Computed values

Compound	Symmetry	Case	observed	Functional	Remark	Calculated band-gap energy [eV]
monoclinic TaTe₃	P2₁/m	free-standing 2D crystal, 1 layer	-	HSE03	-	0.00
tetragonal Ti₂Sr₂AsSbOF₂	I4mm	(100) surface plane, 4.0 Å film	-	PBEsol	doubtful: the gap is so narrow that the bands may be crossed or inverted	0.08
trigonal Pt₂Ir	P3̄m1	(101̄0) surface plane, 12.0 Å film	-	HSE06	-	0.00
trigonal TaWVC₃	P3m1	(112̄0) surface plane, 4.6 Å film	-	HSE06	-	0.00
CdZnTe2	Pmc21	(110) surface, 11.5 Å film	-	PBEsol+D3(BJ)	-	1.34
tetragonal GaFeLa₂C	P4/mmm	-	-	LDA+SOC	-	0.00
rhombohedral ZrTl₂Br₆	R3̄	free-standing 2D crystal, 2 layers	-	HISS+SOC	-	3.98
tetragonal TiCs₂ClBr₅	I4mm	(100) surface plane, 7.5 Å film	-	LDA	-	1.73
rhombohedral Zn₂HgS₂Se	R3m	-	-	HISS	-	1.40
hexagonal Au₅Ba	P6/mmm	(101̄0) surface plane, 4.0 Å film	bulk Au5Ba (P6/mmm): band gap = 0 eV (a metal, no gap)	PBEsol	-	0.00
triclinic Ga₇AlP₄As₄	P1̄	-	-	HISS+SOC	-	0.00
orthorhombic HfGeO₄	P2₁2₁2	-	-	sX-LDA	-	4.86
rhombohedral TaNa₃Te₄	R3m	-	-	B1WC	-	1.63
monoclinic Ga₃Mn₃Pt₂PdBa₃	Cm	-	-	r2SCAN	-	0.00
triclinic Hg₃Cd₃Mg₂Se₂Te₆	P1	-	-	r2SCAN	-	0.55
monoclinic GaInCu₂Se₂Te₂	C2	-	-	HISS+SOC	-	1.19
orthorhombic Ga₂NP	Pmc2₁	-	-	HSE06	-	0.99
cubic Ra₃BaF₈	Pm3̄m	-	-	HSE06	-	7.99
trigonal Mo₅Ta	P3̄m1	(112̄0) surface plane, 6.7 Å film	-	r²SCAN+SOC	-	0.00
trigonal SnNbHfS₆	P312	free-standing 2D crystal, 1 layer	-	HSEsol	-	0.00
tetragonal YMgGe	I4/mmm	(001) surface plane, 7.6 Å film	-	AM05	-	0.00
trigonal Zn₆Se₅Te	P31m	(101̄0) surface plane, 18.1 Å film	-	OFR2	-	1.70
ScZr7	Immm	(010) surface, 9.8 Å film	-	HISS	-	0.00
Ti2VGe2	P4/mbm	(101) surface, 10.8 Å film	-	vdW-DF2	-	0.00
monoclinic Sn₅SSe₄	C2/m	(100) surface plane, 6.0 Å film	-	HSE12	-	1.25
orthorhombic ZnLiRbS₂	F222	-	-	evGW0@r²SCAN	-	4.49
hexagonal SnGe	P6₃/mmc	-	-	r²SCAN+D3(BJ)	-	0.00
ScAs	-	(001)-oriented film, about 14 Å thick, with Ti for the outermost Sc	-	LDA	-	0.00
AlScN₂	-	(001)-oriented film, about 8 Å thick ({100} on the underlying cubic axes), with Ga for the outermost Sc	-	optB86b-vdW	-	0.55
tetragonal Ga₅CuTi₄	P4/m	-	-	r²SCAN+D3(BJ)-ATM	-	0.00
monoclinic La₆GeSe₅	C2/m	-	-	r2SCAN	-	0.00
Zn₂LaMg₂	-	(100)-oriented film, about 9 Å thick (on the ordered crystal's own axes)	-	HISS	-	0.00